OH-terminated amorphous HfO₂ (6.7 OH nm⁻²), HfCl4 adsorbed on a full inhibitor layer of HCOOH (bound by HCOOH + OH* → CHO2* + H2O; 6.7 per nm²), lateral cell area: 1.19 nm² | HSE06-D3(BJ)//r2SCAN+rVV10 (remark: not checked against measurements; one patch of a glass that a learned potential made) | ΔE_ads for the molecularly adsorbed state (negative = stable): -1.33 eV